a single gas-phase pair of neutral S and Mo atoms (lowest-energy state found, with respect to the isolated atoms) was studied in scalar-relativistic r2SCAN (remark: not checked against measurements), where its interaction energy (1.1 Å apart) equals 69.24 eV, its interaction energy (1.2 Å apart) equals 43.79 eV, its interaction energy (1.3 Å apart) equals 27.03 eV, its interaction energy (1.4 Å apart) equals 15.65 eV, its interaction energy (1.5 Å apart) equals 8.216 eV and its interaction energy (1.6 Å apart) equals 3.422 eV.
a single gas-phase pair of neutral Rb and Sn atoms (lowest-energy state found, with respect to the isolated atoms) was studied in scalar-relativistic LDA (remark: not checked against measurements), where its interaction energy (2.2 Å apart) equals 2.203 eV, its interaction energy (2.4 Å apart) equals 0.561 eV, its interaction energy (2.6 Å apart) equals -0.551 eV and its interaction energy (2.8 Å apart) equals -1.161 eV.
Within scalar-relativistic Hartree-Fock, a single gas-phase pair of neutral Xe and Pb atoms (lowest-energy state found, with respect to the isolated atoms) (remark: not checked against measurements) is found to have an interaction energy (0.9 Å apart) of 626.5 eV, an interaction energy (1 Å apart) of 401.8 eV and an interaction energy (1.1 Å apart) of 261.9 eV.
Within scalar-relativistic LDA, a single gas-phase pair of neutral Al and Pt atoms (lowest-energy state found, with respect to the isolated atoms) (remark: not checked against measurements; lacks spin-orbit coupling, which matters here) is found to have an interaction energy (0.9 Å apart) of 181.1 eV, an interaction energy (1 Å apart) of 113.5 eV, an interaction energy (1.1 Å apart) of 69.61 eV, an interaction energy (1.2 Å apart) of 42.12 eV, an interaction energy (1.3 Å apart) of 24.72 eV and an interaction energy (1.4 Å apart) of 13.54 eV.
an isolated pair of neutral Ne and Te atoms (lowest electronic state found, relative to the separate atoms) was studied in scalar-relativistic Hartree-Fock (remark: not checked against measurements), where its interaction energy (3 Å apart) equals 0.137 eV and its interaction energy (3.25 Å apart) equals 0.062 eV.
an isolated pair of neutral B and Se atoms (lowest electronic state found, relative to the separate atoms) was studied in scalar-relativistic PBE0 (remark: not checked against measurements), where its interaction energy (0.8 Å apart) equals 81.65 eV, its interaction energy (0.9 Å apart) equals 51.29 eV, its interaction energy (1 Å apart) equals 30.86 eV, its interaction energy (1.1 Å apart) equals 17.02 eV, its interaction energy (1.2 Å apart) equals 7.866 eV and its interaction energy (1.3 Å apart) equals 2.011 eV.
Within scalar-relativistic PBE0, a single gas-phase pair of neutral B and Sb atoms (lowest-energy state found, with respect to the isolated atoms) (remark: not checked against measurements) is found to have an interaction energy (1.5 Å apart) of 2.961 eV, an interaction energy (1.6 Å apart) of 0.691 eV, an interaction energy (1.8 Å apart) of -1.669 eV and an interaction energy (2 Å apart) of -2.468 eV.
a single gas-phase pair of neutral Te and Cs atoms (lowest-energy state found, with respect to the isolated atoms) was studied in scalar-relativistic ωB97M-V (remark: not checked against measurements), where its interaction energy (0.8 Å apart) equals 806.2 eV, its interaction energy (0.9 Å apart) equals 519.5 eV, its interaction energy (1 Å apart) equals 339.8 eV, its interaction energy (1.1 Å apart) equals 228.9 eV, its interaction energy (1.2 Å apart) equals 158.2 eV and its interaction energy (1.3 Å apart) equals 111.4 eV.
Within scalar-relativistic Hartree-Fock, a single gas-phase pair of neutral Cl and Hg atoms (lowest-energy state found, with respect to the isolated atoms) (remark: not checked against measurements) is found to have an interaction energy (0.3 Å apart) of 7939.8 eV, an interaction energy (0.35 Å apart) of 5354.3 eV, an interaction energy (0.4 Å apart) of 3722.1 eV, an interaction energy (0.45 Å apart) of 2643.5 eV, an interaction energy (0.5 Å apart) of 1922.1 eV and an interaction energy (0.6 Å apart) of 1087.4 eV.
an isolated pair of neutral Ne and P atoms (lowest electronic state found, relative to the separate atoms) was studied in scalar-relativistic r2SCAN (remark: not checked against measurements), where its interaction energy (0.35 Å apart) equals 997.1 eV, its interaction energy (0.4 Å apart) equals 719.4 eV, its interaction energy (0.45 Å apart) equals 540.3 eV, its interaction energy (0.5 Å apart) equals 420.7 eV, its interaction energy (0.6 Å apart) equals 260.8 eV and its interaction energy (0.7 Å apart) equals 149.9 eV.
a single gas-phase pair of neutral Ar and K atoms (lowest-energy state found, with respect to the isolated atoms) was studied in scalar-relativistic MP2 (remark: not checked against measurements), where its interaction energy (2.8 Å apart) equals 0.252 eV, its interaction energy (3 Å apart) equals 0.146 eV, its interaction energy (3.25 Å apart) equals 0.084 eV and its interaction energy (3.5 Å apart) equals 0.053 eV.
Within scalar-relativistic PBE0, a pair of neutral Os atoms in vacuum (lowest-energy state found, with respect to the isolated atoms) (remark: not checked against measurements; lacks spin-orbit coupling, which matters here) is found to have an interaction energy (1.1 Å apart) of 174.3 eV, an interaction energy (1.2 Å apart) of 104.0 eV, an interaction energy (1.3 Å apart) of 60.80 eV, an interaction energy (1.4 Å apart) of 34.14 eV, an interaction energy (1.5 Å apart) of 17.92 eV and an interaction energy (1.6 Å apart) of 8.175 eV.
a single gas-phase pair of neutral Li and W atoms (lowest-energy state found, with respect to the isolated atoms) was studied in scalar-relativistic LDA (remark: not checked against measurements; lacks spin-orbit coupling, which matters here), where its interaction energy (1.3 Å apart) equals 6.932 eV, its interaction energy (1.4 Å apart) equals 4.671 eV, its interaction energy (1.5 Å apart) equals 3.304 eV, its interaction energy (1.6 Å apart) equals 2.190 eV, its interaction energy (1.8 Å apart) equals 0.129 eV and its interaction energy (2 Å apart) equals -1.043 eV.
Within scalar-relativistic PBE0, a single gas-phase pair of neutral F and Ar atoms (lowest-energy state found, with respect to the isolated atoms) (remark: not checked against measurements) is found to have an interaction energy (0.35 Å apart) of 1061.8 eV, an interaction energy (0.4 Å apart) of 775.6 eV, an interaction energy (0.45 Å apart) of 587.1 eV, an interaction energy (0.5 Å apart) of 449.6 eV, an interaction energy (0.6 Å apart) of 254.2 eV and an interaction energy (0.7 Å apart) of 142.8 eV.
an isolated pair of neutral As and Y atoms (lowest electronic state found, relative to the separate atoms) was studied in scalar-relativistic r2SCAN (remark: not checked against measurements), where its interaction energy (2.2 Å apart) equals -2.520 eV.
a single gas-phase pair of neutral H and Ni atoms (lowest-energy state found, with respect to the isolated atoms) was studied in scalar-relativistic LDA (remark: not checked against measurements), where its interaction energy (0.6 Å apart) equals 29.61 eV, its interaction energy (0.7 Å apart) equals 15.41 eV, its interaction energy (0.8 Å apart) equals 7.382 eV, its interaction energy (0.9 Å apart) equals 2.624 eV, its interaction energy (1 Å apart) equals -0.229 eV and its interaction energy (1.1 Å apart) equals -1.911 eV.
Within scalar-relativistic MP2, a single gas-phase pair of neutral Ca and As atoms (lowest-energy state found, with respect to the isolated atoms) (remark: not checked against measurements) is found to have an interaction energy (0.2 Å apart) of 12014.8 eV, an interaction energy (0.25 Å apart) of 7322.8 eV, an interaction energy (0.3 Å apart) of 4751.0 eV, an interaction energy (0.35 Å apart) of 3262.8 eV, an interaction energy (0.4 Å apart) of 2345.9 eV and an interaction energy (0.45 Å apart) of 1695.1 eV.
Within scalar-relativistic r2SCAN, a single gas-phase pair of neutral Al and Ta atoms (lowest-energy state found, with respect to the isolated atoms) (remark: not checked against measurements; lacks spin-orbit coupling, which matters here) is found to have an interaction energy (0.9 Å apart) of 175.6 eV, an interaction energy (1 Å apart) of 114.3 eV, an interaction energy (1.1 Å apart) of 73.66 eV, an interaction energy (1.2 Å apart) of 47.70 eV, an interaction energy (1.3 Å apart) of 30.95 eV and an interaction energy (1.4 Å apart) of 20.15 eV.
a single gas-phase pair of neutral H and S atoms (lowest-energy state found, with respect to the isolated atoms) was studied in scalar-relativistic MP2 (remark: not checked against measurements), where its interaction energy (0.05 Å apart) equals 3331.5 eV, its interaction energy (0.07 Å apart) equals 2141.1 eV, its interaction energy (0.1 Å apart) equals 1286.5 eV, its interaction energy (0.125 Å apart) equals 908.7 eV, its interaction energy (0.15 Å apart) equals 671.7 eV and its interaction energy (0.2 Å apart) equals 405.1 eV.
Within scalar-relativistic ωB97M-V, a single gas-phase pair of neutral S and Zr atoms (lowest-energy state found, with respect to the isolated atoms) (remark: not checked against measurements) is found to have an interaction energy (0.2 Å apart) of 11605.4 eV, an interaction energy (0.25 Å apart) of 7102.9 eV, an interaction energy (0.3 Å apart) of 4643.1 eV, an interaction energy (0.35 Å apart) of 3218.5 eV, an interaction energy (0.4 Å apart) of 2322.3 eV and an interaction energy (0.45 Å apart) of 1668.6 eV.
a single gas-phase pair of neutral Se and Ag atoms (lowest-energy state found, with respect to the isolated atoms) was studied in scalar-relativistic LDA (remark: not checked against measurements), where its interaction energy (0.3 Å apart) equals 9723.8 eV, its interaction energy (0.35 Å apart) equals 6528.6 eV, its interaction energy (0.4 Å apart) equals 4608.1 eV, its interaction energy (0.45 Å apart) equals 3275.9 eV, its interaction energy (0.5 Å apart) equals 2331.0 eV and its interaction energy (0.6 Å apart) equals 1275.1 eV.
Within scalar-relativistic LDA, an isolated pair of neutral As and Pb atoms (lowest electronic state found, relative to the separate atoms) (remark: not checked against measurements) is found to have an interaction energy (0.8 Å apart) of 598.0 eV, an interaction energy (0.9 Å apart) of 365.7 eV and an interaction energy (1 Å apart) of 225.6 eV.
Within scalar-relativistic Hartree-Fock, an isolated pair of neutral C and Hf atoms (lowest electronic state found, relative to the separate atoms) (remark: not checked against measurements) is found to have an interaction energy (0.2 Å apart) of 6927.4 eV, an interaction energy (0.25 Å apart) of 4203.6 eV, an interaction energy (0.3 Å apart) of 2736.0 eV, an interaction energy (0.35 Å apart) of 1848.9 eV, an interaction energy (0.4 Å apart) of 1279.5 eV and an interaction energy (0.45 Å apart) of 907.4 eV.
an isolated pair of neutral Ni and Pb atoms (lowest electronic state found, relative to the separate atoms) was studied in scalar-relativistic LDA (remark: not checked against measurements), where its interaction energy (0.8 Å apart) equals 487.1 eV and its interaction energy (0.9 Å apart) equals 299.7 eV.